First-principles data

Pr₂BiO₂ (#139), (101) slab, 3.8 Å film
functional: DFT (PBEsol)
surface energy: 0.83 J/m2

Au4Cu3 (I4/mmm), neutral Au-on-Cu antisite (13-fold site), 35-atom cell, Cu-rich
functional: DFT (r2SCAN)
formation energy: 0.20 eV

GaAl₄NAs₄ (#8), V(N)[0] defect, 50-atom cell
functional: HISS
remark: doubtful
calculated widest gap near the Fermi level: 0.700 eV

AgZn₄ (#12), (110) slab, 10.5 Å film
functional: r2SCAN+D4
work function: 4.34 eV

Na2AlGaP2H2 (Cm)
functional: DFT (PBEsol)
formation energy: -0.41 eV/atom

HfSnPt2S8 (P1)
functional: DFT (LDA)
calculated widest gap near the Fermi level: 0.749 eV
calculated gap between filled and empty levels: 0.749 eV

YAuBi₂, thin film exposing the (101) face, about 8 Å thick ({112} on the underlying tetragonal axes), with Sb for the outermost Bi
functional: DFT (r2SCAN)
work function: 4.26 eV

AuInBi (P3m1), neutral Au-on-Bi antisite (next to 4 Au, 3 Bi and 3 In), 36-atom cell, from the pure elements
functional: MACE-MPA-0 (machine-learned potential)
formation energy: 0.04 eV

tungsten diphosphide (WP₂) (#36), Au(W) defect, 1 in 12
functional: DFT (r2SCAN)
substitution energy: 3.56 eV

BaMnP₂S₈ (#147), (101̄0) slab, 10.0 Å film
functional: hybrid DFT (HSE06)
ionization energy: 6.51 eV

HfTiSi₂O₈ (#21), V(Hf)[0] defect, 48-atom cell, from the pure elements
functional: r2SCAN+D3(BJ)-ATM
formation energy: 15.72 eV

Sc3ZnAl3Ge2 (P31m), neutral Sc interstitial, 27-atom cell, from the pure elements
functional: DFT (r2SCAN)
formation energy: 3.63 eV

La₃Ni₃Ge₂ (#63), (010) slab, 10.3 Å film
functional: hybrid DFT (HSE06)
work function: 2.30 eV

AuBiTe, thin film exposing the (001) face, about 10 Å thick (on the ordered crystal's own axes), with Sb for the outermost Bi
functional: DFT (LDA)
work function: 4.59 eV

BeHg5Te6 (Cm), (010) surface, 6.7 Å film
functional: SCAN+rVV10
ionization energy: 5.17 eV

GaAl₃N₃P (#6), Si(Ga) defect, 1 in 4
functional: DFT (r2SCAN)
lattice constant a: 5.342 Å
lattice constant b: 3.312 Å
lattice constant c: 5.707 Å
mean distance from the doped site to its 4 nearest neighbours: 1.884 Å
change in volume per atom: -0.454 %